Calculated properties

Task: estimate the DFT (LDA) result for polar orthorhombic (Pca21) Hf0.5Zr0.5O2 with Ti on 6.25% of the cation sites ((001) film at -2% biaxial strain, one quasi-random Hf15Zr15Ti2O64 cell, uniform polarization reversal through the tetragonal structure) (remark: the same calculation in r2SCAN+rVV10 missed its lab check; real films switch at far lower fields).
Answer: intrinsic Ec from the steepest slope of the path (forward) 14.0 MV/cm and backward-switching intrinsic Ec, from the steepest gradient of the energy–polarization path 15.2 MV/cm

Task: estimate the r2SCAN+rVV10 result for Pca21-phase ZrO2 in which Ce fills adjacent cation planes normal to a in turn, on 12.5% of the cation sites (crossing pathway (O through the cation planes, via Pbcm), uniform ferroelectric switching in a Zr28Ce4O64 supercell at zero stress) (remark: this method missed its lab check; real films switch at far lower fields).
Answer: intrinsic Ec from the steepest slope of the path (forward) 12.4 MV/cm and backward-switching intrinsic Ec, from the steepest gradient of the energy–polarization path 12.4 MV/cm

Task: estimate the DFT-r2SCAN result for orthorhombic Pca2_1 Hf0.5Zr0.5O2 with Gd and Ge on 6.25% and 3.12% of the cation sites and compensating V_O on 1.56% of the O sites (stress-free, single Zr15Hf14Gd2GeO63 special quasirandom structure, collective polarization reversal through the nonpolar tetragonal intermediate) (remark: the same calculation in r2SCAN+rVV10 missed its lab check; real films switch at far lower fields).
Answer: intrinsic Ec from the steepest slope of the path (forward) 7.7 MV/cm and backward-switching intrinsic Ec, from the steepest gradient of the energy–polarization path 5.9 MV/cm

Task: estimate the DFT-PBEsol result for polar orthorhombic (Pca21) Hf0.5Zr0.5O2 with Ca on 6.25% of the cation sites and compensating vacancies on 3.12% of the O sites (stress-free, one quasi-random Hf15Zr15Ca2O62 cell, uniform polarization reversal through the tetragonal structure) (remark: the same calculation in r2SCAN+rVV10 missed its lab check; the tetragonal structure is distorted; real films switch at far lower fields).
Answer: intrinsic Ec from the steepest slope of the path (forward) 11.4 MV/cm and backward-switching intrinsic Ec, from the steepest gradient of the energy–polarization path 8.8 MV/cm

Q: What does DFT-PBEsol give for polar Pca2₁ ZrO2 containing Cd on 6.25% of cation sites together with compensating O-site vacancies on 3.12% of O sites (no applied stress, Zr30Cd2O62 quasirandom supercell (one configuration), homogeneous reversal via polar-spacer layer interchange) (remark: the same calculation in r2SCAN+rVV10 missed its lab check; real films switch at far lower fields)?
A: The intrinsic Ec from the steepest slope of the path (forward) is 8.2 MV/cm and the backward-switching intrinsic Ec, from the steepest gradient of the energy–polarization path is 3.4 MV/cm.

Q: What does DFT-r2SCAN give for wurtzite Al0.83Sc0.17N with compensating vacancies on 2.08% of the cation sites and compensating vacancies on 2.08% of the N sites (stress-free, one quasi-random Al39Sc8N47 cell, uniform polarization reversal through the layered hexagonal structure) (remark: the same calculation in r2SCAN+rVV10 missed its lab check; real films switch at far lower fields)?
A: The intrinsic Ec from the steepest slope of the path (forward) is 17.3 MV/cm and the backward-switching intrinsic Ec, from the steepest gradient of the energy–polarization path is 19.5 MV/cm.

Q: What does DFT (LDA) give for polar orthorhombic (Pca21) Hf0.5Zr0.5O2 with Mg on 3.12% of the cation sites and compensating vacancies on 1.56% of the O sites ((111) film at +2% biaxial strain, one quasi-random Zr16Hf15MgO63 cell, uniform polarization reversal through the tetragonal structure) (remark: the same calculation in r2SCAN+rVV10 missed its lab check; real films switch at far lower fields)?
A: The intrinsic Ec from the steepest slope of the path (forward) is 9.6 MV/cm and the backward-switching intrinsic Ec, from the steepest gradient of the energy–polarization path is 5.8 MV/cm.

Q: What does DFT-PBEsol give for polar Pca2₁ HfO2 containing Ca on 3.12% of cation sites together with compensating O-site vacancies on 1.56% of O sites ((001)-oriented film at -1% epitaxial strain, biaxial, one Hf31CaO63 special quasirandom structure, uniform switching through the t-phase) (remark: the same calculation in r2SCAN+rVV10 missed its lab check; real films switch at far lower fields)?
A: The intrinsic Ec from the steepest slope of the path (forward) is 14.0 MV/cm and the backward-switching intrinsic Ec, from the steepest gradient of the energy–polarization path is 12.2 MV/cm.

Task: estimate the r2SCAN+rVV10 result for polar Pca2₁ HfO2 containing Ba on 3.12% of cation sites together with compensating O-site vacancies on 1.56% of O sites (biaxially strained (-2%) (111) film, single Hf31BaO63 SQS, coherent polarization reversal by exchange of the polar and nonpolar spacer layers) (remark: this method missed its lab check; real films switch at far lower fields).
Answer: intrinsic Ec from the steepest slope of the path (forward) 14.0 MV/cm and backward-switching intrinsic Ec, from the steepest gradient of the energy–polarization path 8.4 MV/cm

Task: estimate the r2SCAN+rVV10 result for polar Pca2₁ ZrO2 containing Gd on 6.25% of cation sites together with compensating O-site vacancies on 1.56% of O sites ((111)-oriented film at 0% epitaxial strain, biaxial, one Zr30Gd2O63 special quasirandom structure, uniform switching through the t-phase) (remark: this method missed its lab check; real films switch at far lower fields).
Answer: intrinsic Ec from the steepest slope of the path (forward) 7.1 MV/cm and backward-switching intrinsic Ec, from the steepest gradient of the energy–polarization path 4.7 MV/cm

Task: estimate the r2SCAN+rVV10 result for Pca2₁ Hf0.5Zr0.5O2 with 3.12% Ce on the cation sites (0 GPa, one Zr16Hf15CeO64 quasirandom supercell, spatially uniform +P to −P switching, cross-plane oxygen motion through Pbcm) (remark: this method missed its lab check; real films switch at far lower fields).
Answer: intrinsic Ec from the steepest slope of the path (forward) 15.1 MV/cm and backward-switching intrinsic Ec, from the steepest gradient of the energy–polarization path 15.1 MV/cm

Q: What does r2SCAN+rVV10 give for (Zn, Si)-codoped w-Al0.75Sc0.25N with Zn on 8.33% and Si on 8.33% of cation sites (zero stress, single Al28Sc12Si4Zn4N48 SQS, homogeneous polarization switching via the nonpolar h-BN-like phase) (remark: this method missed its lab check; real films switch at far lower fields)?
A: The intrinsic Ec from the steepest slope of the path (forward) is 19.3 MV/cm and the backward-switching intrinsic Ec, from the steepest gradient of the energy–polarization path is 19.3 MV/cm.

Q: What does DFT-PBEsol give for wurtzite Al0.67Sc0.33N with Zn on 6.25% of the cation sites and compensating vacancies on 2.08% of the N sites (stress-free, one quasi-random Al29Sc16Zn3N47 cell, uniform polarization reversal through the layered hexagonal structure) (remark: the same calculation in r2SCAN+rVV10 missed its lab check; real films switch at far lower fields)?
A: The intrinsic Ec from the steepest slope of the path (forward) is 9.2 MV/cm and the backward-switching intrinsic Ec, from the steepest gradient of the energy–polarization path is 7.8 MV/cm.

Task: estimate the DFT-r2SCAN result for wurtzite GaN ((0001) film at -2% biaxial strain, uniform polarization reversal through the layered hexagonal structure) (remark: the same calculation in r2SCAN+rVV10 missed its lab check; real films switch at far lower fields).
Answer: intrinsic Ec from the steepest slope of the path (forward) 52.3 MV/cm and backward-switching intrinsic Ec, from the steepest gradient of the energy–polarization path 52.3 MV/cm

Q: What does DFT-r2SCAN give for polar Pca2₁ Hf0.5Zr0.5O2 containing Ca on 3.12% of cation sites together with compensating O-site vacancies on 1.56% of O sites (-2% biaxially strained (111) film, disorder represented by a single Zr16Hf15CaO63 SQS, concerted polarization flip via Pbcm as the oxygens pass between cations from one side of their plane to the other) (remark: the same calculation in r2SCAN+rVV10 missed its lab check; real films switch at far lower fields)?
A: The intrinsic Ec from the steepest slope of the path (forward) is 16.8 MV/cm and the backward-switching intrinsic Ec, from the steepest gradient of the energy–polarization path is 18.9 MV/cm.

Q: What does DFT-PBEsol give for polar orthorhombic (Pca21) HfO2 with Te on 12.5% of the cation sites (stress-free, one quasi-random Hf28Te4O64 cell, uniform polarization reversal through the tetragonal structure) (remark: the same calculation in r2SCAN+rVV10 missed its lab check; the tetragonal structure is distorted; real films switch at far lower fields)?
A: The intrinsic Ec from the steepest slope of the path (forward) is 32.2 MV/cm and the backward-switching intrinsic Ec, from the steepest gradient of the energy–polarization path is 20.6 MV/cm.

Q: What does DFT (LDA) give for Al/Ta co-substituted Pca2₁ ZrO2 (Al on 6.25% of cation sites, Ta on 6.25% of cation sites) (stress-free, single Zr28Al2Ta2O64 special quasirandom structure, collective polarization reversal through the nonpolar tetragonal intermediate) (remark: the same calculation in r2SCAN+rVV10 missed its lab check; real films switch at far lower fields)?
A: The intrinsic Ec from the steepest slope of the path (forward) is 7.3 MV/cm and the backward-switching intrinsic Ec, from the steepest gradient of the energy–polarization path is 8.7 MV/cm.

Task: estimate the DFT-PBEsol result for w-Al0.75Sc0.25N:Y with Y at 8.33% of cation sites (zero stress, single Al32Sc12Y4N48 SQS, homogeneous polarization switching via the nonpolar h-BN-like phase) (remark: the same calculation in r2SCAN+rVV10 missed its lab check; real films switch at far lower fields).
Answer: intrinsic Ec from the steepest slope of the path (forward) 12.7 MV/cm and backward-switching intrinsic Ec, from the steepest gradient of the energy–polarization path 11.5 MV/cm

Q: What does r2SCAN+rVV10 give for Pca2₁ Hf0.5Zr0.5O2 with 3.12% Te on the cation sites (no applied stress, Zr16Hf15TeO64 quasirandom supercell (one configuration), homogeneous reversal via polar-spacer layer interchange) (remark: this method missed its lab check; another path to the same state is lower; real films switch at far lower fields)?
A: The intrinsic Ec from the steepest slope of the path (forward) is 16.2 MV/cm and the backward-switching intrinsic Ec, from the steepest gradient of the energy–polarization path is 16.4 MV/cm.

Q: What does r2SCAN+rVV10 give for polar orthorhombic (Pca21) HfO2 with Ni on 3.12% of the cation sites and compensating vacancies on 1.56% of the O sites (stress-free, one quasi-random Hf31NiO63 cell, uniform polarization reversal with oxygen crossing the cation planes, through Pbcm) (remark: this method missed its lab check; real films switch at far lower fields)?
A: The intrinsic Ec from the steepest slope of the path (forward) is 17.1 MV/cm and the backward-switching intrinsic Ec, from the steepest gradient of the energy–polarization path is 17.2 MV/cm.

Q: What does r2SCAN+rVV10 give for polar orthorhombic (Pca21) HfO2 with Mg on 3.12% of the cation sites and compensating vacancies on 1.56% of the O sites ((001) film at -2% biaxial strain, one quasi-random Hf31MgO63 cell, uniform polarization reversal with oxygen crossing the cation planes, through Pbcm) (remark: this method missed its lab check; real films switch at far lower fields)?
A: The intrinsic Ec from the steepest slope of the path (forward) is 20.0 MV/cm and the backward-switching intrinsic Ec, from the steepest gradient of the energy–polarization path is 20.0 MV/cm.

Task: estimate the DFT-r2SCAN result for w-Al0.75Sc0.25N:Y with Y at 8.33% of cation sites ((0001) film, -1% biaxial strain, Al32Sc12Y4N48 SQS cell, homogeneous polarization switching via the h-BN-like structure) (remark: the same calculation in r2SCAN+rVV10 missed its lab check; real films switch at far lower fields).
Answer: intrinsic Ec from the steepest slope of the path (forward) 29.9 MV/cm and backward-switching intrinsic Ec, from the steepest gradient of the energy–polarization path 28.7 MV/cm

Q: What does DFT-PBEsol give for wurtzite AlN with Sc on 4.17% of the cation sites (stress-free, one quasi-random Al46Sc2N48 cell, uniform polarization reversal through the layered hexagonal structure) (remark: the same calculation in r2SCAN+rVV10 missed its lab check; real films switch at far lower fields)?
A: The intrinsic Ec from the steepest slope of the path (forward) is 25.0 MV/cm and the backward-switching intrinsic Ec, from the steepest gradient of the energy–polarization path is 25.1 MV/cm.

Task: estimate the r2SCAN+rVV10 result for wurtzite AlN with Zn on 6.25% of the cation sites and Mo on 2.08% of the cation sites (stress-free, one quasi-random Al44Zn3MoN48 cell, uniform polarization reversal through the layered hexagonal structure) (remark: this method missed its lab check; real films switch at far lower fields).
Answer: intrinsic Ec from the steepest slope of the path (forward) 27.9 MV/cm and backward-switching intrinsic Ec, from the steepest gradient of the energy–polarization path 28.7 MV/cm

Q: What does DFT (LDA) give for orthorhombic Pca2_1 ZrO2 with Al and Ce on 6.25% and 3.12% of the cation sites and compensating V_O on 1.56% of the O sites (stress-free, single Zr29Al2CeO63 special quasirandom structure, collective polarization reversal through the nonpolar tetragonal intermediate) (remark: the same calculation in r2SCAN+rVV10 missed its lab check; real films switch at far lower fields)?
A: The intrinsic Ec from the steepest slope of the path (forward) is 13.8 MV/cm and the backward-switching intrinsic Ec, from the steepest gradient of the energy–polarization path is 12.6 MV/cm.

Q: What does DFT (LDA) give for wurtzite GaN with Sc on 41.7% of the cation sites ((0001) film at -1% biaxial strain, one quasi-random Ga28Sc20N48 cell, uniform polarization reversal through the layered hexagonal structure) (remark: the same calculation in r2SCAN+rVV10 missed its lab check; real films switch at far lower fields)?
A: The intrinsic Ec from the steepest slope of the path (forward) is 24.2 MV/cm and the backward-switching intrinsic Ec, from the steepest gradient of the energy–polarization path is 24.0 MV/cm.

Q: What does DFT-r2SCAN give for w-ZnO:Ca with Ca at 4.17% of cation sites (zero stress, single Zn46Ca2O48 SQS, homogeneous polarization switching via the nonpolar h-BN-like phase) (remark: the same calculation in r2SCAN+rVV10 missed its lab check; real films switch at far lower fields)?
A: The intrinsic Ec from the steepest slope of the path (forward) is 18.0 MV/cm and the backward-switching intrinsic Ec, from the steepest gradient of the energy–polarization path is 18.0 MV/cm.

Task: estimate the DFT-r2SCAN result for w-Al0.67Sc0.33N:B with B at 16.7% of cation sites ((0001) film, -2% biaxial strain, Al24Sc16B8N48 SQS cell, homogeneous polarization switching via the h-BN-like structure) (remark: the same calculation in r2SCAN+rVV10 missed its lab check; real films switch at far lower fields).
Answer: intrinsic Ec from the steepest slope of the path (forward) 34.2 MV/cm and backward-switching intrinsic Ec, from the steepest gradient of the energy–polarization path 26.6 MV/cm

Q: What does r2SCAN+rVV10 give for polar Pca2₁ HfO2 containing Sr on 3.12% of cation sites together with compensating O-site vacancies on 1.56% of O sites ((111)-oriented film at -1% epitaxial strain, biaxial, one Hf31SrO63 special quasirandom structure, uniform switching through the t-phase) (remark: this method missed its lab check; the tetragonal structure is distorted; real films switch at far lower fields)?
A: The intrinsic Ec from the steepest slope of the path (forward) is 20.3 MV/cm and the backward-switching intrinsic Ec, from the steepest gradient of the energy–polarization path is 13.4 MV/cm.

Q: What does DFT-PBEsol give for wurtzite Al0.67Sc0.33N with O on 12.5% of the anion sites and compensating vacancies on 4.17% of the cation sites (stress-free, one quasi-random Al30Sc16N42O6 cell, uniform polarization reversal through the layered hexagonal structure) (remark: the same calculation in r2SCAN+rVV10 missed its lab check; real films switch at far lower fields)?
A: The intrinsic Ec from the steepest slope of the path (forward) is 9.8 MV/cm and the backward-switching intrinsic Ec, from the steepest gradient of the energy–polarization path is 9.5 MV/cm.

Q: What does r2SCAN+rVV10 give for Pca2₁ HfO2 with 6.25% Ti on the cation sites (biaxially strained (-1%) (111) film, single Hf30Ti2O64 SQS, coherent polarization reversal by exchange of the polar and nonpolar spacer layers) (remark: this method missed its lab check; real films switch at far lower fields)?
A: The intrinsic Ec from the steepest slope of the path (forward) is 12.2 MV/cm and the backward-switching intrinsic Ec, from the steepest gradient of the energy–polarization path is 12.3 MV/cm.

Q: What does r2SCAN+rVV10 give for w-Al0.75Sc0.25N:In with In at 16.7% of cation sites (zero stress, single Al28Sc12In8N48 SQS, homogeneous polarization switching via the nonpolar h-BN-like phase) (remark: this method missed its lab check; real films switch at far lower fields)?
A: The intrinsic Ec from the steepest slope of the path (forward) is 20.8 MV/cm and the backward-switching intrinsic Ec, from the steepest gradient of the energy–polarization path is 21.3 MV/cm.